DFT results

Formula  System  Theory  Remark  Result
otherwise hydrogen-terminated Si(110) surface  reaction AlCl3(g) → AlCl2* + Cl* (dissociative adsorption) at two bonded surface atoms (bare Si and bare Si), lateral cell area of 1.25 nm²  HSE06-D3(BJ)//r2SCAN+rVV10 with a ωB97M-V cluster correction  r2SCAN+rVV10 missed its lab check on barriers; a higher saddle may lie on the way; the saddle covers only a later part of the step  E_a (relative to the path's starting point) 0.04 eV; saddle-point energy relative to the separated reactants -2.19 eV; reverse barrier height E_b,rev 0.01 eV
In-site-doped InGaZnO4 (R3m, Sb/(Sb + In) = 6.25 at.%, N_Sb = 7.7×10²⁰ cm⁻³)  crystal with separate Ga and Zn layers, neutral dopants in a periodic supercell, undoped r2SCAN lattice parameters, without SOC  r2SCAN meta-GGA  not checked against measurements  E_V(doped) − E_V(undoped) with the host cores aligned -0.005 eV; band-unfolding weight of the VBM state 99 %; Sb share of the VB edge 0.0 %